Within PBEsol, wolframite-type GaTaO4 is found to have a cell volume per atom of 11 Å^3/atom.